First-principles data

DFT (PBE) run on MoReS2Se2, sheet, +0.8% biaxial strain in its plane finished: work function = 4.3 eV
RPBE run on MnFePd3Ni3 (Amm2) finished: E_f = -0.1 eV per atom
r2SCAN meta-GGA run on ClMg2P (R3m) (remark: doubtful: it includes the strain energy of another functional's geometry) finished: E_f = -1.0 eV per atom
r2SCAN meta-GGA run on Hf4C3N (Pm-3m) finished: compression modulus = 265 GPa